{"compound": "VMgCuO₄", "space_group": "Cmcm, no. 63", "method": "DFT-r2SCAN", "shear modulus [GPa]": 53.8, "Young's modulus [GPa]": 142}
{"compound": "tetragonal YOCl", "space_group": "P4/nmm", "method": "r2SCAN+D4", "magnetic moment [μB per atom]": 0.00}
{"compound": "CaMn3O6", "space_group": "C2/c", "method": "r2SCAN+U", "density [g/cm³]": 4.56}
{"compound": "Ac2CoTiO6", "space_group": "Fm-3m", "method": "r2SCAN+U", "density [g/cm³]": 8.58, "energy above competing phases [meV/atom]": -37}